First-principles data

According to a mean-field microkinetic model on rev-vdW-DF2 (worse than guessing on published processes), thermal ALD of Ni2Si on Ni-terminated δ-Ni2Si(100) (axes b < a < c) from Ni(CH2CHCH2)Cp, then SiH2Cl2 (doses: 10 Pa for 2 s then 100 Pa for 10 s, with 5 s purges) (remark: this model missed its lab check; growth from the precursor alone may be false; the precursor already loosens a ligand as it lands; the model has no sink for the precursor's carbon, so any that stays limits growth; some by-products' volatility is assumed; self-limited growth, off the film's composition, with solid SiC favoured) has a net GPC (Ni, 100 °C) of 2.8 atoms/nm², a net GPC (Si, 100 °C) of 5.2 atoms/nm², a net GPC (Ni, 200 °C) of 2.8 atoms/nm², a net GPC (Si, 200 °C) of 5.1 atoms/nm², a net GPC (Ni, 300 °C) of 1.9 atoms/nm² and a net GPC (Si, 300 °C) of 3.7 atoms/nm².
At the a mean-field microkinetic model on RPBE//rev-vdW-DF2 (worse than guessing on published processes) level, thermal ALD of NiSi on Ni/Si-terminated NiSi(111) from Ni(tmeda)Cl2, then SiH2I2 (doses: 10 Pa for 2 s then 100 Pa for 10 s, with 5 s purges, tmeda: tetramethylethylenediamine) (remark: this model missed its lab check; growth from the precursor alone may be false; the model has no sink for the precursor's carbon, so any that stays limits growth; some by-products' volatility is assumed; the precursor may be bound too weakly, as this method favours another spin; no growth of NiSi; that may be false, as this functional puts deposition too far uphill) shows a net GPC (Ni, 200 °C) of 0.084 atoms/nm² and a net GPC (Si, 200 °C) of 0.042 atoms/nm².